First-principles data

| Formula | System | Functional | Remark | Transition level above valence band of amorphous Y2O3 (+2/+1) [eV] |
|---|---|---|---|---|
| an O vacancy near the interface of amorphous Y2O3 on amorphous SiO2 | 0.2 Å into the amorphous SiO2 from interface 1, at a site bonded to 2 Si + 1 Y | HISS | one site in one model; a metastable level in HSE06; not converged with the cell's size; the same calculation in HSE06 missed its lab check | 2.57 |